Calculated properties

HfO4Si (Fmmm), ε_biax = -1.2% in the (100) plane | PBEsol | unit-cell edge length a 5.642 Å | lattice parameter b 13.36 Å | cell parameter along the c axis 14.78 Å | calculated density 3.225 g/cm³ | average nearest-neighbour interatomic distance 1.717 Å | distance from hafnium to the closest atom in its first coordination shell 1.899 Å [observed: unstrained HfO4Si (hafnon, zircon type, I41/amd): density = 7 g/cm³]